## europium platinum boride (Eu₃Pt₇B₂) (R3̄m)
r2SCAN results
modulus of rigidity (G): 68.0 GPa
modulus of elasticity: 178 GPa
Poisson's ratio ν: 0.31
crystal density: 15 g cm⁻³
bulk modulus B: 153 GPa
universal anisotropy factor A_U: 0.29

## TiCo2Rh (P4/mmm)
r2SCAN results
modulus of rigidity (G): 76.3 GPa
modulus of elasticity: 203 GPa
Poisson's ratio ν: 0.33
crystal density: 8.77 g cm⁻³
bulk modulus B: 192 GPa
universal anisotropy factor A_U: 3.1

## intermetallic La₃Cu₂In₇ (Cmmm)
r2SCAN results
modulus of rigidity (G): 37.0 GPa
modulus of elasticity: 93.2 GPa
Poisson's ratio ν: 0.26
crystal density: 7.35 g cm⁻³
bulk modulus B: 64.6 GPa
universal anisotropy factor A_U: 0.10

## ZrCuSiAs (P4/nmm)
r2SCAN results
modulus of rigidity (G): 82.7 GPa
modulus of elasticity: 205 GPa
Poisson's ratio ν: 0.24
crystal density: 6.62 g cm⁻³
bulk modulus B: 132 GPa
universal anisotropy factor A_U: 0.20

## C6H8GdNO9S (P-1)
r²SCAN+rVV10 results
modulus of rigidity (G): 11.1 GPa
modulus of elasticity: 28.9 GPa
Poisson's ratio ν: 0.30
crystal density: 2.57 g cm⁻³
bulk modulus B: 19.3 GPa
universal anisotropy factor A_U: 8.2

## scandium manganese aluminum silicide (Sc₃MnAl₃Si₂) (P6̄2m)
r2SCAN results
modulus of rigidity (G): 77.1 GPa
modulus of elasticity: 185 GPa
Poisson's ratio ν: 0.20
crystal density: 3.54 g cm⁻³
bulk modulus B: 102 GPa
universal anisotropy factor A_U: 0.33

## intermetallic Zr₃Fe₈Al (R3m)
r2SCAN results
modulus of rigidity (G): 79.2 GPa
modulus of elasticity: 200 GPa
Poisson's ratio ν: 0.26
crystal density: 7.23 g cm⁻³
bulk modulus B: 141 GPa
universal anisotropy factor A_U: 0.17

## BiHfSbO₆ (P3̄1c)
r2SCAN results
modulus of rigidity (G): 65.8 GPa
modulus of elasticity: 171 GPa
Poisson's ratio ν: 0.30
crystal density: 8.07 g cm⁻³
bulk modulus B: 135 GPa
universal anisotropy factor A_U: 0.61

## intermetallic Ca₅AuGa₄ (P4/mmm)
r2SCAN results
modulus of rigidity (G): 28.5 GPa
modulus of elasticity: 70.4 GPa
Poisson's ratio ν: 0.24
crystal density: 4.66 g cm⁻³
bulk modulus B: 44.7 GPa
universal anisotropy factor A_U: 0.94

## Nd4Ni3O8 (I4/mmm)
r²SCAN+U results
modulus of rigidity (G): 57.7 GPa
modulus of elasticity: 154 GPa
Poisson's ratio ν: 0.33
crystal density: 7.38 g cm⁻³
bulk modulus B: 149 GPa
universal anisotropy factor A_U: 3.1

## ordered LaSe₁.₇₅S₀.₂₅ (P1)
r²SCAN+rVV10 results
modulus of rigidity (G): 38.9 GPa
modulus of elasticity: 98.4 GPa
Poisson's ratio ν: 0.26
crystal density: 6.18 g cm⁻³
bulk modulus B: 69.4 GPa
universal anisotropy factor A_U: 0.26

## manganese palladium antimonide (MnPd₆Sb₂) (C2/m)
r2SCAN results
modulus of rigidity (G): 33.9 GPa
modulus of elasticity: 94.1 GPa
Poisson's ratio ν: 0.39
crystal density: 10.6 g cm⁻³
bulk modulus B: 138 GPa
universal anisotropy factor A_U: 1.1

## intermetallic ScTi₄Rh₅ (P4/mmm)
r2SCAN results
modulus of rigidity (G): 39.7 GPa
modulus of elasticity: 111 GPa
Poisson's ratio ν: 0.40
crystal density: 8.23 g cm⁻³
bulk modulus B: 172 GPa
universal anisotropy factor A_U: 1.1

## intermetallic NdNiIn (P6̄2m)
r2SCAN results
modulus of rigidity (G): 27.6 GPa
modulus of elasticity: 74.7 GPa
Poisson's ratio ν: 0.35
crystal density: 8.23 g cm⁻³
bulk modulus B: 84.2 GPa
universal anisotropy factor A_U: 1.5

## calcium triphosphide (C2/m)
r2SCAN results
modulus of rigidity (G): 31.8 GPa
modulus of elasticity: 80.6 GPa
Poisson's ratio ν: 0.27
crystal density: 2.69 g cm⁻³
bulk modulus B: 57.1 GPa
universal anisotropy factor A_U: 0.79

## gold gallium antimonide (Au₂Ga₂Sb) (P6₃/mmc)
r2SCAN results
modulus of rigidity (G): 18.4 GPa
modulus of elasticity: 51.6 GPa
Poisson's ratio ν: 0.40
crystal density: 10.4 g cm⁻³
bulk modulus B: 87.7 GPa
universal anisotropy factor A_U: 1.1